Calculated properties

| formula | symmetry | system | functional | result |
|---|---|---|---|---|
| LaO<sub>6</sub>Pd<sub>2</sub> | P-31m, trigonal | - | r²SCAN | density 6.17 g cm⁻³; E<sub>compound</sub> − E<sub>competing</sub> phases 63 meV per atom; cohesive energy (E<sub>coh</sub>) 4.56 eV atom⁻¹; DOS at the Fermi level 0.55 per eV per atom |
| CsN<sub>2</sub>V | Cmce, orthorhombic | - | r²SCAN | magnetization M 0.00 Bohr magnetons per atom |
| Be<sub>2</sub>FeO<sub>3</sub> | Cm, monoclinic | - | r²SCAN | magnetization M 0.00 Bohr magnetons per atom |
| B2 AlNi | - | reactions: hydrogen, pH: 0, face: (1 1 0) | RPBE | limiting potential of hydrogen evolution -0.01 V; free energy of adsorbed H -0.01 eV |
| GeScSm | I4/mmm, tetragonal | - | GGA-PBE | V/N 24.3 Å³ per atom |
| BaH<sub>2</sub>Si | Pnma, orthorhombic | - | r²SCAN | density 3.80 g cm⁻³; cohesive energy (E<sub>coh</sub>) 3.29 eV atom⁻¹; DOS at the Fermi level 0.044 per eV per atom |
| BeGeTa | P6<sub>3</sub>/mmc, hexagonal | - | r²SCAN | shear modulus 97.2 GPa; Young's modulus 247 GPa |
| AuBiK<sub>2</sub> | Cmcm, orthorhombic | - | HSE06 | formation energy per atom -0.48 eV atom⁻¹ |
| orthorhombic AgInS<sub>2</sub> | - | - | DD-r2SCANH with spin-orbit coupling | E<sub>g</sub>^dir − E<sub>g</sub> (DD-r2SCANH) 0.00 eV |
| Ba<sub>3</sub>F<sub>4</sub>Te | P4/mmm, tetragonal | - | r2SCAN+rVV10 | density 5.37 g cm⁻³; E<sub>compound</sub> − E<sub>competing</sub> phases 2 meV per atom; cohesive energy (E<sub>coh</sub>) 5.30 eV atom⁻¹ |
| F<sub>3</sub>OP | R3m, rhombohedral | - | GGA-PBE | magnetization M 0.00 Bohr magnetons per atom |
| MnO<sub>2</sub> | C2/m, monoclinic | element: Li | r2SCAN+U | average Li binding energy at interstitial sites 3.38 eV atom⁻¹; average lithium insertion voltage 3.38 V; volume expansion upon Li insertion 13.1 %; moles of Li atoms taken up per mole of host formula units 0.4; energy above competing phases after full Li insertion 34 meV per atom |
| BaPbVI6 | R3 | - | GGA-PBE | density 4.52 g cm⁻³; E<sub>compound</sub> − E<sub>competing</sub> phases 38 meV per atom; cohesive energy (E<sub>coh</sub>) 2.97 eV atom⁻¹ |
| V2Rh6B | Fm-3m | - | r²SCAN | V/N 13.1 Å³ per atom |
| Co<sub>3</sub>Ge<sub>2</sub>LiO<sub>8</sub> | C2/m, monoclinic | - | r2SCAN+U | formation energy per atom -1.67 eV atom⁻¹ |
| MnKO2 | Pmc21 | - | r2SCAN+U+rVV10 | magnetization M 0.00 Bohr magnetons per atom |
| CaLaMn2Si2 | P4mm | - | r²SCAN | V/N 21.4 Å³ per atom |
| KSiBO4 | P31c | - | r²SCAN | density 2.89 g cm⁻³; E<sub>compound</sub> − E<sub>competing</sub> phases 25 meV per atom; cohesive energy (E<sub>coh</sub>) 6.01 eV atom⁻¹ |
| Li4LaMg4Al4 | I4/mmm | - | GGA-PBE | magnetization M 0.00 Bohr magnetons per atom |
| FeNa<sub>5</sub>S<sub>4</sub> | P2<sub>1</sub>/m, monoclinic | - | r2SCAN+rVV10 | formation energy per atom -1.14 eV atom⁻¹ |
| AlGaLu | P-6m2, hexagonal | - | r²SCAN | V/N 19.0 Å³ per atom |
| Ce<sub>3</sub>Cr<sub>2</sub>N<sub>6</sub> | I4/mmm, tetragonal | - | r²SCAN | formation energy per atom -1.34 eV atom⁻¹ |
| B<sub>6</sub>FeNpU | Pbam, orthorhombic | - | r²SCAN | density 10.62 g cm⁻³; E<sub>compound</sub> − E<sub>competing</sub> phases 39 meV per atom; cohesive energy (E<sub>coh</sub>) 6.24 eV atom⁻¹; DOS at the Fermi level 0.35 per eV per atom |
| Co2Ta9S6 | P-62m | - | r²SCAN | magnetization M 0.00 Bohr magnetons per atom |
| CrLiMoO<sub>4</sub> | C2/c, monoclinic | - | r2SCAN+U | V/N 11.0 Å³ per atom |
| CrFeH<sub>2</sub>O<sub>4</sub> | Pm, monoclinic | - | r2SCAN+U | density 4.45 g cm⁻³; E<sub>compound</sub> − E<sub>competing</sub> phases 6 meV per atom |
| BPt<sub>2</sub>Ti<sub>6</sub> | P-62m, hexagonal | - | GGA-PBE | V/N 15.5 Å³ per atom |
| Na2InSb | Fm-3m | - | HSE06 | calculated energy gap 0.21 eV |
| AsNiTi | Pnma, orthorhombic | - | r2SCAN+rVV10 | density 7.45 g cm⁻³; E<sub>compound</sub> − E<sub>competing</sub> phases -45 meV per atom; cohesive energy (E<sub>coh</sub>) 5.15 eV atom⁻¹; DOS at the Fermi level 0.64 per eV per atom |
| MgPt(OH)6 | R3 | - | r2SCAN+D3 | V/N 7.8 Å³ per atom |
| BaGe2P2 | I41/amd | - | r²SCAN | magnetization M 0.00 Bohr magnetons per atom |
| NaSbSr | Pnma, orthorhombic | - | r2SCAN+rVV10 | magnetization M 0.00 Bohr magnetons per atom |